{"compound": "monoclinic HfSnSe4", "space_group": "C2/m, monoclinic", "system": "nanosheet, 1 layer thick", "method": "PBE+D3(BJ)", "ionization potential [eV]": 5.76}
{"compound": "monoclinic Fe2Co4Ni", "space_group": "C2/m, monoclinic", "method": "DFT-PBEsol", "lattice constant a [Å]": 10.65, "lattice constant b [Å]": 2.483, "lattice constant c [Å]": 6.045, "density [g/cm³]": 9.034, "mean distance to the nearest neighbour [Å]": 2.442, "β of the conventional cell [°]": 110.9}
{"compound": "tetragonal Ca2TiGeN4", "space_group": "I-4, tetragonal", "method": "vdW-DF-C09", "energy of formation [eV per atom]": -1.38}
{"compound": "orthorhombic CoPtSi2 (010)", "space_group": "Pmc2_1, orthorhombic", "system": "thickness t = 5.9 Å", "method": "PET-OMat-S (machine-learned potential)", "surface energy [J/m²]": 1.94}
{"compound": "tetragonal TiVC2", "space_group": "P4/mmm, tetragonal", "method": "DFT (r2SCAN)", "remark": "without LO-TO splitting", "top optical phonon [cm⁻¹]": 682}
{"compound": "monoclinic Cu4Al3 (100)", "space_group": "C2/m, monoclinic", "system": "thickness t = 8.4 Å", "method": "DFT-PBEsol", "surface energy [J/m²]": 1.53}
{"compound": "trigonal GaAl2P3 (11-20)", "space_group": "P3m1, trigonal", "system": "thickness t = 5.8 Å", "method": "HSE06@PBE", "ionization potential [eV]": 6.08}
{"compound": "In2Al2BAs5", "space_group": "Cm", "system": "(010) surface, 7.9 Å film", "method": "PET-MAD-S 1.6+D3(BJ) (machine-learned potential)", "surface energy [J/m²]": 0.75}